Within MS2, NaNGeO (R3m) (remark: doubtful: it includes the strain energy of another functional's geometry) is found to have an energy of formation of -0.11 eV per atom.
Measurements on PbWO4 (I41/a) find a formation enthalpy of -1121.3 kJ/mol (tetragonal, 298 K). Within DFT-r2SCAN, scheelite-type PbWO4 (I41/a) (remark: doubtful: it includes the strain energy of another functional's geometry) is found to have an energy of formation of -2.09 eV per atom.
Within DFT-PBEsol, AgTaW2 (Cmm2) is found to have an energy of formation of 0.20 eV per atom.
Nb2CSi (P-6m2) was studied in PET-OMAD-S (machine-learned potential), where its energy of formation equals -0.41 eV per atom.
Cs2HgO2 (I4/mmm) was studied in DFT (LDA), where its energy of formation equals -1.19 eV per atom.
Within DFT-PBEsol, Sr3CaZn2N4 (Amm2) is found to have an energy of formation of -0.68 eV per atom.
Within DFT-PBEsol, NiCu3 (P4/mmm) is found to have an energy of formation of 0.01 eV per atom.
Within DFT-PBE, Al3InP4 (P-43m) is found to have an energy of formation of -0.53 eV per atom.
GaAlN2 (P3m1) was studied in PET-MAD-S 1.6 (machine-learned potential), where its energy of formation equals -1.16 eV per atom.
Within PET-OMat-S (machine-learned potential), TiNbCN (P3m1) is found to have an energy of formation of -0.75 eV per atom.
Within optB88-vdW, B2 MgPd is found to have an energy of formation of -0.72 eV per atom.
In the lab, NaN3 (R-3m) shows a formation enthalpy of 5.1 kcal/mol, or 0.0553 eV/atom. Within MACE-MPA-0+D3(BJ) (machine-learned potential), beta-NaN3 is found to have an energy of formation of -0.27 eV per atom.